First-principles data

| Compound | Space group | Case | Functional | Volume [Å³ per atom] |
|---|---|---|---|---|
| monoclinic Rh2GaSi2 | C2/m, monoclinic | - | PET-MAD-S 1.6 (machine-learned potential) | 15 |
| rhombohedral Al3B2P3As2 | R3m, rhombohedral | -1.5% biaxial strain in the (0001) plane | OFR2 | 17 |